DFT results

* hydroxylated monoclinic HfO2(-111), with 2.3 terminal OH and 2.3 bridging OH per nm², surface Hf atom (bonded to 6 O, and to N of the adsorbate; 1.8 Å below the adsorbate-free surface's top heavy atom) beside the adsorbed product of the step O-Hf(NMe2)3* → O-HfH(NMe2)2* + MeN=CH2 (earlier: Hf(NMe2)4 binds at O-H and loses NMe2 as HNMe2), coverage 0.76 per nm²: r2SCAN+rVV10 (remark: the product may have lower forms) shortest bond length Hf-O 2.09 Å, longest bond length Hf-O 2.28 Å, bond length Hf-N (to the adsorbate) 2.39 Å
* (101) surface of α-cristobalite SiO2 with a single-silanol density of 4.9 nm⁻², Hf atom (in Cl3H2HfO3Zr; bonded to 2 O and 3 Cl) of the adsorbed product of the step Zr-O-H* + HfCl4 → Zr-O-HfCl3* + HCl (earlier: ZrCl4 binds at O-H and loses Cl as HCl, then H2O replaces the grafted group's Cl with OH, releasing HCl (three times)), 0.61 nm⁻² coverage: r2SCAN+rVV10 (remark: the product may have lower forms) shortest bond length Hf-O 1.95 Å, longest bond length Hf-O 2.17 Å, shortest bond length Hf-Cl 2.32 Å, longest bond length Hf-Cl 2.41 Å, height above the adsorbate-free surface's top heavy atom 2.6 Å
* β-Si3N4(0001) surface with 6.0 NH2 and 6.0 NH groups per nm², Hf atom (in C3H9HfO3; bonded to 3 O, and to 4 N of the surface) of the adsorbed product of the step N-H* + Hf(OMe)4 → N-Hf(OMe)3* + MeOH, 0.67 nm⁻² coverage: r2SCAN+rVV10 (remark: the product may have lower forms) shortest bond length Hf-O 2.00 Å, longest bond length Hf-O 2.04 Å, shortest bond length Hf-N (to the surface) 2.17 Å, longest bond length Hf-N (to the surface) 2.62 Å, height above the adsorbate-free surface's top heavy atom 0.7 Å
* hydroxylated α-Al2O3(0001) termination with 15.3 μ-OH/nm², Hf atom (in C3H9HfO3; bonded to 3 O, and to 3 O of the surface) of the adsorbed product of the step O-H* + Hf(OMe)4 → O-Hf(OMe)3* + MeOH, 0.73 nm⁻² coverage: r2SCAN+rVV10 (remark: the product may have lower forms) shortest bond length Hf-O 1.97 Å, longest bond length Hf-O 2.02 Å, shortest bond length Hf-O (to the surface) 2.01 Å, longest bond length Hf-O (to the surface) 2.28 Å, height above the adsorbate-free surface's top heavy atom 1.4 Å